First-principles data

At the r2SCAN+rVV10 level, the reaction C=C + HF → C(F)-CH of one molecule with one C=C bond in amorphous carbon hydrogenated to 36 at.% H (model composition C96H54) (at one 1.35 Å bond picked for a low transition state, with the attacked C bonded to 3 C, and the double bond's other C to 3 C at angles of 109° and 115° to the bond, in the product) (remark: the glass is a bond-switching model) shows a Bader charge of the attacked C of 0.40 e, a Bader charge of the double bond's other C of -0.01 e, a Bader charge of the molecule's F of -0.64 e and a Bader charge of the transferred H of 0.04 e. According to r2SCAN ΔSCF on r2SCAN+rVV10 geometries, an O atom (bonded to C, and to Cu of the surface) of intact adsorbed benzaldehyde on bare Cu(111) (coverage 1.14 per nm²) (remark: not checked against measurements) has a core-level O 1s binding-energy shift (relative to O bonded to C in gaseous benzaldehyde, after adding the adsorbate-free surface's work function) of -2.26 eV, an initial-state part of the O 1s shift (relative to O bonded to C in gaseous benzaldehyde, after adding the adsorbate-free surface's work function) of 0.96 eV and a final-state (screening) part of the O 1s shift (relative to O bonded to C in gaseous benzaldehyde, after adding the adsorbate-free surface's work function) of -3.22 eV. At the r2SCAN level, hydrogen interstitial impurity at the (111) twin interface in MnP-type NiSi (area per solute atom of 1.14 nm²) (remark: not checked against measurements; the cut leaves faces that lie above the crystal's plain ones) shows a Rice-Wang change in the work of separation per solute atom (negative if embrittling) (solute at its most stable site on either fracture surface) of -0.98 eV, a change in the work of separation per area (solute at its most stable site on either fracture surface) of -0.14 J/m² and a free-surface segregation energy from an interstitial site in bulk NiSi (negative if bound) (solute at its most stable site on either fracture surface) of -1.79 eV. At the r2SCAN+rVV10 level, an Al_Hf + V_O complex at the (100)-plane 180° domain wall in Pca2₁ orthorhombic HfO2 (with the tetragonal pattern reversed and the polar layers in register, charge +1, defect at (0, 0, 0) and (0.25, -0.25, 0.25) of the non-polar parent's cell, 3-fold O site, one defect per 51 Å² of wall) (remark: not checked against measurements; the defect changes its form as the wall passes; a layer can be half reversed, so the wall's places are only nominal; the wall slides freely from some places; the wall is held partway through a step, so it depends on the defects' spacing; uncorrected for its images' field, which can attract the wall) shows a binding energy to the wall (positive if they attract) of 1.037 eV. At the optB88-vdW//rev-vdW-DF2 level, cyclo[C(CH2CH3)CHCH(O)CHCH]_ads → cyclo[C(CHCH3)CHCH(O)CHCH]_ads + H_ads at the ruthenium (10-11) surface (remark: not checked against measurements) shows a reaction energy (each species adsorbed separately) of -0.47 eV. At the ωB97M(2)//PBE0-D3(BJ) level, the gas-phase reaction VBr4 + NH3 → VBr3(NH2) + HBr (remark: not checked against measurements) shows a reaction enthalpy at 298 K of 49.2 kJ/mol. According to HSE06, hydrogen interstitial (H_i) in amorphous In-Ga oxide with In:Ga = 1:2 (model 5 (180 atoms/cell), Fermi level at EC, reservoir ½H2) (remark: a learned potential made the glass; the activation energy is too high, to judge by measurements) has a lowest formation energy plus long-range migration barrier (charge +1) of 0.62 eV. At the r2SCAN-D4//ωB97X-D3(BJ) level, the gas-phase dissociative ionization e⁻ + CF3CO → CF3 + CO⁺ + 2 e⁻ (parent molecule: trifluoroacetyl radical) (remark: not checked against measurements) shows a thermochemical threshold energy at 0 K of 14.27 eV. At the DLPNO-CCSD(T)/CBS//B3LYP-D4 plus ωB97M-V/SMD solvation level, the aqueous cleavage of the Si-O bond of Si(OH)3-OCH3 (a cluster model of deposited SiO2) by HF (plus 3 explicit H2O, etchant conc. 1 M, proceeding associatively) (remark: this method missed its lab check) shows a Gibbs energy of the product complex relative to the separated reactants (25 °C) of -5.6 kJ/mol. At the LAK on r2SCAN geometries level, a Ga atom (neighbours O at 1.84, 1.85, 1.88 and 1.88 Å; nearest metal Ga at 2.97 Å; 4.73 Å from the defect) at an O vacancy (charge +1; the missing O was bonded to 2 Ga and 1 Zn; nearest metals Ga at 1.9 Å, Ga at 2.0 Å, Zn at 2.5 Å, Ga at 3.0 Å and Ga at 3.2 Å) in amorphous Ga-Zn oxide (Ga:Zn = 5:1) (remark: not checked against measurements; a learned potential made the glass; the isotropic part lacks core polarization; this form is never the stable one in HSE06) shows an isotropic ⁶⁹Ga hyperfine coupling of 64.3 MHz, a principal ⁶⁹Ga hyperfine value (smallest in size) of 60.9 MHz, a principal ⁶⁹Ga hyperfine value (middle in size) of 61.6 MHz and a principal ⁶⁹Ga hyperfine value (largest in size) of 70.3 MHz. According to r2SCAN+rVV10, one H2 molecule on free-standing graphene with a divacancy whose 4 rim atoms are replaced by O (in the physisorbed state) has a distance of its centre of mass from the sheet's mid-plane of 2.49 Å, a lateral distance of its centre of mass from the defect's centre of 0.11 Å, an acute angle between the molecule's axis and the sheet's normal of 12 degrees, a Bader charge of the molecule of 0.00 e, a shortest distance from the molecule's H to the sheet's O of 2.83 Å and a shortest distance from the molecule's H to the sheet's C of 3.30 Å. According to rev-vdW-DF2//r2SCAN+rVV10, the removal of one surface atom as AlF3(g) on AlN (0001) face bearing NH3 on one in four first-layer Al atoms and NH2 on all the others, once F has displaced 6.0 NH2/nm² (periodic surface cell, 1.00 nm² in area) (remark: not checked against measurements; an upper bound; the polar slab has an unscreened field) has a removal energy (at the easiest site found, with any ligands taken from the surface) of 7.95 eV. According to r2SCAN, an O atom (bonded to 4 Zn; 3.41 Å from the defect) at an O vacancy (charge +2; the missing O was bonded to 2 In and 2 Zn; nearest metals Zn at 2.0 Å, Zn at 2.4 Å, In at 2.4 Å, In at 2.7 Å and Zn at 3.0 Å) in amorphous oxide with a metal composition of In:Ga:Zn = 5:1:6 (remark: such values missed their lab check; a learned potential made the glass) has a quadrupole coupling C_Q of ¹⁷O of 1.54 MHz and a field-gradient asymmetry η of 0.59. According to r2SCAN+rVV10, the ligand transfer F* + NbCl5 → Cl* + NbFCl4, which hands Cl to a top Ga atom (originally bonded to 3 F and 2 O) on fluorinated β-Ga2O3(010), with 11.6 F per nm² (1.37 nm² cell) (remark: the surface is metastable, as it has a lower form) has a Cl-Ga distance at the transition state (a bond that the reaction forms) of 2.22 Å, a Nb-F distance at the transition state (a bond that the reaction forms) of 1.98 Å, a Nb-Cl distance at the transition state (a bond that the reaction breaks) of 3.43 Å, a F-Ga distance at the transition state (a bond that the reaction breaks) of 2.00 Å and a lower bound on the transition state's imaginary frequency of 57 cm-1. According to r2SCAN-D4//ωB97X-D3(BJ), the gas-phase dissociation SeH(OMe) → SeH + OCH3 (remark: not checked against measurements) has a bond dissociation energy at 0 K of 1.96 eV. According to r2SCAN+rVV10 + spin-orbit coupling, substitutional defect Cl_Se in an unsupported 2H-MoSe2 sheet one monolayer thick (remark: such values missed their lab check) has a transition level above valence band (+1/0) of 0.94 eV, a transition level below conduction band (+1/0) of 0.53 eV, a transition level relative to the vacuum level (+1/0) of -4.54 eV, a transition level above valence band (0/-1) of 1.65 eV, a transition level below conduction band (0/-1) of -0.19 eV and a transition level relative to the vacuum level (0/-1) of -3.83 eV. According to ωB97X-D3(BJ), the gas-phase reaction WCl5 + HOSiH2OSiH2OH → W(OSiH2OSiH2OH)Cl4 + HCl (second reactant: a molecular model of a pair of neighbouring silanols; surface modeled: silica) (remark: the new group bends back onto the metal, which a surface may not allow) has a reaction entropy at 298 K and 1 bar of -61.4 J/(mol K) and a zero-point contribution to the reaction enthalpy of -5.2 kJ/mol. According to r2SCAN with HSE06 band edges, interstitial platinum (Pt_i) in t-ZrO2 (Δμi = 0 for all elements, relative to the elemental phases) (remark: a lower state may be missing; not checked against measurements) has a formation energy with Fermi level in mid gap of 5.52 eV and a most stable charge with Fermi level in mid gap of 2 e. According to optB88-vdW//rev-vdW-DF2, CHCHCHCHCHO adsorbed on Rh(111) (remark: the same calculation in rev-vdW-DF2 missed its lab check) has a formation energy (against CH4(g), H2O(g) and H2(g)) of 4.46 eV. At the LAK on r2SCAN geometries level, an O atom (of a hydroxyl; neighbours Ga at 1.94 Å (which has 5 O), Ga at 2.16 Å (5 O); H at 0.978 Å; 0.98 Å from the defect) at interstitial H (charge -1; as a hydroxyl; nearest metals Ga at 2.6 Å, Ga at 2.6 Å, Ga at 2.7 Å, Ga at 2.8 Å and Ga at 2.8 Å) in amorphous indium-gallium oxide (1:5 In:Ga) (remark: such values missed their lab check; a learned potential made the glass; metals trap two of the electrons, and in HSE06 such forms are almost never as stable as charge +1; includes a lasting rearrangement of the glass) shows a quadrupole coupling C_Q of ¹⁷O of -5.05 MHz and a field-gradient asymmetry η of 0.68. At the LAK + Boltzmann transport with a constant mean free path level, tetragonal CaIrSi3 (calcium iridium silicide) (I4mm) (r2SCAN-optimized geometry) (remark: the same calculation in r2SCAN missed its lab check) shows an apparent carrier density from the size of the mean Hall coefficient at 295 K of 3.20 ×10²² cm⁻³ and a Hall mobility at 295 K per nm of mean free path of 1.25 cm²/(V s). According to r2SCAN + spin-orbit coupling + Boltzmann transport with a constant relaxation time, Ca3Ir4Ge4 (I-43m) (r2SCAN structure) (remark: the same calculation in r2SCAN missed its lab check on Hall coefficients for a constant mean free path) has an ordinary weak-field Hall coefficient at 295 K (negative if electron-like) of -14.8 ×10⁻¹⁰ m³/C. At the HSE06 on r2SCAN geometries level, an O atom (bonded to 2 In and 2 Ga; 3.78 Å from the defect) at an O vacancy (charge 0; the missing O was bonded to 1 In and 2 Ga; nearest metals Ga at 1.3 Å, Ga at 1.6 Å, In at 2.2 Å, In at 3.4 Å and Ga at 3.4 Å) in amorphous In-Ga-Zn oxide (In:Ga:Zn = 1:4:1) (remark: such values missed their lab check; a learned potential made the glass) shows a quadrupole coupling C_Q of ¹⁷O of 2.09 MHz. At the r2SCAN level, TiN (Fm-3m) (in shear on (001) along [100], other stresses relaxed) shows a strain normal to the plane (at 21% shear strain) of 2.3 %, a strain normal to the plane (at 24.5% shear strain) of 3.6 %, a strain normal to the plane (at 28% shear strain) of 5.6 %, a strain normal to the plane (at 31.5% shear strain) of 8.5 % and a strain normal to the plane (at 35% shear strain) of 12.5 %.